{"formula": "CrCa2O4", "sg": "Pna21", "xc": "HSE06", "calculated Eg^dir [eV]": 3.71}
{"formula": "Mg(SCN)2·4H2O", "sg": "P21/c", "xc": "HSE06", "calculated Eg^dir [eV]": 5.39, "calculated energy gap including spin-orbit interaction [eV]": 5.39}
{"formula": "In2AgCsCl8", "sg": "R-3", "xc": "HSE06", "calculated Eg^dir [eV]": 3.90, "calculated energy gap including spin-orbit interaction [eV]": 3.84}
{"formula": "ZnMgSeS", "sg": "P3m1", "xc": "GW (G0W0@r2SCAN)", "calculated Eg^dir [eV]": 3.64, "Z_VBM": 0.79, "spectral weight of the quasiparticle peak at the CBM": 0.82, "calculated energy gap including spin-orbit interaction [eV]": 3.53, "calculated direct band gap with SOC [eV]": 3.53}
{"formula": "tin sesquioxide", "sg": "R-3", "xc": "HSE06", "calculated Eg^dir [eV]": 3.50, "calculated energy gap including spin-orbit interaction [eV]": 3.20, "calculated direct band gap with SOC [eV]": 3.48}
{"formula": "Pt2NiZnO6", "sg": "Cmmm", "xc": "HSE06", "calculated Eg^dir [eV]": 2.78, "calculated energy gap including spin-orbit interaction [eV]": 2.56}
{"formula": "NiSnBr6", "sg": "P-31c", "xc": "HSE06", "calculated Eg^dir [eV]": 2.99, "calculated energy gap including spin-orbit interaction [eV]": 2.87}
{"formula": "HoCe2K3S6", "sg": "C2/m", "xc": "HSE06", "remark": "4f levels left out", "calculated Eg^dir [eV]": 3.03}
{"formula": "AcMgPbI", "sg": "R-3m", "xc": "HSE06", "calculated Eg^dir [eV]": 1.31, "calculated energy gap including spin-orbit interaction [eV]": 0.61, "calculated direct band gap with SOC [eV]": 1.19}
{"formula": "C10H10CoI", "sg": "Cmcm", "xc": "HSE06", "calculated Eg^dir [eV]": 2.82, "calculated energy gap including spin-orbit interaction [eV]": 2.55, "calculated direct band gap with SOC [eV]": 2.55}
{"formula": "IrMgAc2O6", "sg": "P21/c", "xc": "HSE06", "calculated Eg^dir [eV]": 1.38}
{"formula": "CuLi4H5", "sg": "R-3m", "xc": "HSE06", "calculated Eg^dir [eV]": 2.00, "calculated energy gap including spin-orbit interaction [eV]": 2.00}